Computed values

With rev-vdW-DF2, we obtain for Al(CH3CH(CH2)CH3)3(ads) → Al(CH3CH(CH2)CH3)2(ads) + CH3CH(CH2)CH3(ads) on NiAl(110) (Al/Ni termination) precovered with 1.8 PF3 per nm² (1.64 nm² cell) (remark: the saddle has no imaginary mode on a rigid slab) a Al-C distance in the transition state (breaking bond) of 2.87 Å, a net Bader charge on the adsorbate in the transition state of 0.19 e and a zero-point correction to the forward barrier of -0.02 eV.